Simulation summary

The band of the bend of OH bonded to Hf and Si (one mode per cell) at the reacting site before the step O-HfCl3* + H2Se → O-HfCl2(SeH)* + HCl (earlier: HfCl4 binds at O-H and loses Cl as HCl) on (101) surface of α-cristobalite SiO$_2$ with 4.9 Q³ silanols/nm² (cell area 1.6 nm²) was studied in r2SCAN+rVV10 (remark: not checked against measurements), where its out-of-plane IR intensity per cell equals 110 km/mol.